Computed values

We ran r2SCAN on V3GaC2 (P63/mmc) and found that its bulk modulus is 216 GPa.

When ZnTiN2 (P3m1) is calculated with r2SCAN+rVV10, the total magnetic moment per atom is 0.0 μ_B/atom.